formula  symmetry  system  theory  remark  result
fluorine-passivated α-Al2O3(0001) with 10.2 fluorine atoms per nm²  -  reaction AlBr2* + F* + HBr(g) → AlBr3* + HF(g) at a top Al atom (originally bonded to 3 F and 3 O), in a rebuilt form of the surface, 1.37 nm² cell  ωB97M-V//r²SCAN+rVV10  not checked against measurements; a state may be metastable; the surface has many rebuilt forms, and lower ones may exist  ligand-uptake reaction energy 0.63 eV
c-In2O3  -  defect pair of zirconium on the indium site and an oxygen self-interstitial, in its lowest form at each charge  DFT-r2SCAN  the pair may not be bound; not checked against measurements  V_rel (q = +2, EF = VBM) 9.7 Å^3; relaxation volume in charge state +2 with the Fermi level at the conduction band minimum 20.5 Å^3
reduced-density amorphous InGaZnO4 (ρ = 5.53 g cm⁻³)  -  H atom (neighbours Ga at 1.68 Å (which has 3 O), In at 1.92 Å (4 O); nearest O at 2.67 and 2.71 Å) at an O vacancy with one H 3.2 Å away (charge 0; as H on metal; the missing O was bonded to 3 In and 1 Ga; the metals nearest to the vacant site are In at 1.9 Å, Zn at 2.1 Å, In at 2.3 Å, Ga at 3.0 Å and Ga at 3.5 Å)  DFT-r2SCAN  a learned potential made the glass; this form is never the stable one in HSE06  s contribution to the local spin moment in the PAW sphere 0.002 electrons
HCO adsorbed on N(CH3)2-precovered Mo(321) with 3.6 N(CH3)2 per nm²  -  1.11 nm² cell  rev-vdW-DF2  -  Bader charge on the adsorbate (net) -1.19 e; adsorption-induced work function change 0.10 eV; largest harmonic frequency of the adsorbed species 2890 cm⁻¹
cubic GaAs  -  interstitial tantalum, charge +2, spin 3/2, about Td symmetry, nucleus: As with 4 Ga at 2.48 to 2.54 Å and 1 Ta at 2.84 Å, 2.84 Å from the atom with the most spin, mean of 6 alike  DD-PBE0 on HSE06 geometries  the isotropic part lacks core polarization  A_iso(⁷⁵As) -2.91 MHz; axial hyperfine interaction parameter b for ⁷⁵As (where A∥ = a + 2b) 12.2 MHz
α-cristobalite SiO2(101) with a single-silanol density of 4.9 nm⁻²  -  band of the O-H stretch of weakly hydrogen-bonded OH bonded to Si (the lower in wavenumber of 2 such; one mode per cell) at the reacting site after the step O-H* + BCl3 → O-BCl2* + HCl, 1.6 nm² cell  r²SCAN+rVV10  such values missed their lab check in r2SCAN+rVV10; the product may have lower forms  harmonic vibrational wavenumber ν̃ 3689 cm⁻¹; harmonic wavenumber ν̃ of the deuterated analogue (D instead of H) 2688 cm⁻¹
an N dangling bond (backed by two Si) near the interface of Si3N4 on the polar faces of GaN  -  3.3 Å into the amorphous Si3N4 from interface 2, the N face, (000-1), of GaN against Si3N4, total charge 0, reaction: N• + H2 → N-H + H  HISS  one path at one site in one model; not checked against measurements  asymptotic reaction energy (separated reactants to separated products) 0.01 eV
Zr-for-Ta substitution in amorphous Ta50Si20N30  -  mean over sites  DFT-r2SCAN  not checked against measurements; a learned potential made the glass  substitutional formation energy referenced to bulk Zr and bulk Ta -0.84 eV
Ni atom inserted into amorphous TiO2  -  Fermi level at mid-gap  r²SCAN+rVV10 on r²SCAN geometries  not checked against measurements; a learned potential made the glass  stable charge state q 2 e
gas-phase reaction between Hf(CH3O)4 and atomic O yielding Hf(CH3O)3(HCHO) and OH by abstraction  -  -  ωB97X-D3(BJ)  -  ΔS‡(298 K, 1 bar) from separated reactants on the triplet surface -108.6 J/(mol K); vibrational zero-point energy of the triplet transition state relative to that of the isolated reactants -4.7 kJ mol⁻¹
Si vacancy with N in place of C beside it near the interface of nitrided SiO2 on the polar faces of 4H-SiC  -  3.2 Å into the 4H-SiC from interface 1, the Si face, (0001), of 4H-SiC against nitrided SiO2  DFT-HSE06  one site in one model; the defect moves or rebonds away from this site; its rebonding leaves an atom further out short of a bond  net spin moment of the cell at charge +2 1 μB; Hirshfeld spin population of the most spin-polarized atom, C, charge state +2 0.45 μB
clean Ru(0001)  -  surface Ru atom (bonded to 9 Ru, and to O of the adsorbate; 0.1 Å above the adsorbate-free surface's top heavy atom; one of 2 alike) beside intact adsorbed (3-aminopropyl)triethoxysilane, coverage 0.63 per nm²  RPBE ΔSCF on r²SCAN+rVV10 geometries  its lab check passed, but had no case like this  Ru 3d5/2 BE (vs. EF, one-point calibration to experiment) 279.75 eV; Ru 3d5/2 BE shift from the substrate signal -0.25 eV
amorphous indium gallium oxide with an atomic In:Ga ratio of 1:5  -  O atom (bonded to 1 In and 2 Ga; 3.99 Å from the defect) at interstitial H (charge -1; as H on metal; nearest metals Ga at 1.5 Å, Ga at 2.6 Å, Ga at 2.7 Å, In at 2.8 Å and Ga at 3.1 Å)  LAK on r²SCAN geometries  such values missed their lab check; a learned potential made the glass; usually not the lowest form at this charge; includes a lasting rearrangement of the glass; the sign means little, as η is near 1  nuclear quadrupole coupling constant C_Q of ¹⁷O 2.67 MHz
rutile TiO2  P42/mnm  Cr on Ti's site, net spin 0 μB at charge +2 and 1 μB at charge +1  DD-r²SCAN  a lower electronic state was found; depends on the cell's size; such barriers missed their lab check, and real ones can be far lower  electron capture barrier from Marcus theory (initial charge state +2) 0.75 eV
wurtzite BeO  P63mc  B on Be's site next to F on O's site, charge +1, Cs symmetry, atom: the defect's B, with 3 O as neighbours  RPBE at r²SCAN's lattice  -  highest local vibrational mode (LVM) frequency with only this atom allowed to move 783 cm⁻¹
ordered AlSb0.125As0.875  F-43m, #216  interstitial oxygen, an ordered alloy  DFT-r2SCAN  -  dNN(O–Al) at q = +1 1.81 Å; dNN(O–Al) at q = -1 1.92 Å; dNN(O–Al) at q = -2 1.96 Å